Calculated properties

1. methylated amorphous SiO$_{2}$ as a model for SiOCH, with 2.8 Si–CH$_{3}$ nm⁻² and 1.4 OH nm⁻², TiCl4 adsorbed, 1.45 nm² cell, gas at 10 Pa: transition-state theory on ωB97M-V//r2SCAN+rVV10 (remark: not checked against measurements; one patch of a glass that a learned potential made; the slab may have a lower form) log10(equilibrium coverage) of the molecularly adsorbed species at 250 °C, as a fraction of sites and with reactions neglected -7.7